Zr4RuN4 (space group I4/m) was studied in PBEsol+DMFT, where its largest lasting moment of a d shell in the paramagnet equals 0.292 μB, its largest instantaneous moment of a d shell equals 1.470 μB and its mass enhancement of the quasiparticles equals 1.148.
Within r²SCAN+D3(BJ), 1T-palladium diselenide (relaxed from C2/m) is found to have a density of 7.409 g/cm³, a mean distance to the nearest neighbour of 2.521 Å, a lattice constant a of 3.746 Å, a lattice constant c of 4.875 Å and a shortest distance from Pd to another atom of 2.521 Å. When PdSe2 (distorted pyrite-type orthorhombic, Pbca) is measured, the density is 6.77 g/cm³.
Within PET-OMat-S (machine-learned potential), Hf3NbCN3 (space group Amm2) is found to have a lowest optical phonon at the zone centre (negative if imaginary) of 87.83 cm⁻¹.
Within DFT-PBEsol, Y3ZrO (space group Pm-3m) is found to have a Poisson's ratio (Hill average) of 0.294.
Na3BrI2 (space group Cc) (P1-ordered, unlike-pair fraction 56%) was studied in DFT (r2SCAN), where its computed band gap equals 4.3 eV.
Al8P5Bi3 (space group Amm2) was studied in DFT (LDA) (remark: doubtful: it includes the strain energy of another functional's geometry), where its formation energy equals -0.3 eV/atom.
LuInCl2Br4 (space group C2) was studied in rev-vdW-DF2, where its formation energy equals -1.7 eV/atom.
Within MACE-MPA-0 (machine-learned potential), LaBiO4 (space group C2/c) is found to have a bulk modulus of 108 GPa.